crystal & space group & system & method & remark & result \\
\hline
W2SSe3 & P3m1 & -1.5% uniaxial strain along [1-100] & vdW-DF-C09 & doubtful & electron effective mass 0.47 m_e \\
ordered Si$_{2.5}$Ge$_{0.5}$P$_{4}$ & #6 & - & PW91 & - & calculated band gap 0.00 eV \\